DFT results

baddeleyite-type HfO2, W–vacancy defect pair (W_Hf–V_O), charge +1, spin 1/2, on the O site with 4 Hf at a mean 2.20 Å, about C1 symmetry, nucleus: Hf with 6 O at 2.04 to 2.20 Å, 3.4 Å from the atom with the most spin
functional: DD-PBE0 on HSE06 geometries
remark: hardly checked against measurements for such a metal; the isotropic part lacks core polarization
isotropic hyperfine coupling constant of ¹⁷⁷Hf: -20.6 MHz
¹⁷⁷Hf anisotropic hyperfine parameter b (A∥ = a + 2b): -1.72 MHz